DFT results

Crystal, Symmetry, System, Theory, Remark, Result, lab value
HfZrGe₂O₈, "I4̄, no. 82", "substitutional gallium impurity at the germanium site (Ga(Ge)) (site 1 of 2), 1 out of 4", PBEsol, -, computed maximum bandgap in the neighbourhood of the Fermi energy 3.778 eV; computed HOMO-LUMO gap 0.000 eV, -
AuCu₂Sn, "Ama2, no. 40", "(100) face, 8.9 Å thick", PW91, doubtful: it includes the strain energy of another functional's geometry, surface formation energy 0.92 J m-2, -
Pb₂Sn₄S₃Se₃, "Pm, no. 6", -, PBEsol, -, cell parameter a 7.229 Å; length of lattice vector b 4.173 Å; cell parameter along the c axis 10.21 Å, -
chalcopyrite CuAlTe₂, -, "(110) face, 8.6 Å thick", PBE+D3(BJ), -, IP 5.02 eV, -
HfTa₂C₃, "C2/m, no. 12", -, r2SCAN, -, density of states within about 0.4 eV of the Fermi energy 0.258 states/eV per atom, -
wurtzite CdS, -, "(101̄0) face, 3.6 Å thick", PBE0@PBE, -, computed smallest valence-to-conduction band gap at the same k-point 3.645 eV, bulk CdS (P63mc): band gap 2.4 eV (bulk)
C14 ScMn₂, -, "(101̄0) face, 4.2 Å thick", RPBE, doubtful: it includes the strain energy of another functional's geometry, surface formation energy 2.09 J m-2, -
La₃SiI₅, "P1̄, no. 2", "(100) face, 7.8 Å thick", PET-MAD-S 1.6 (machine-learned potential), -, surface formation energy 0.30 J m-2, -